Computed values

Q: What does hybrid DFT (HSE06) give for the Y-La pair (Y(Hf)–La(Hf)) in monoclinic HfO2 (space group P21/c) (-1 charge state, S = 1/2, symmetry close to C1) (remark: this charge is never the stable one)?
A: The integrated spin density summed over all Hf sites is -0.02 electrons, the integrated spin density summed over all La sites is 0.03 electrons, the integrated spin density summed over all O sites is 0.99 electrons and the integrated spin density summed over all Y sites is -0.01 electrons.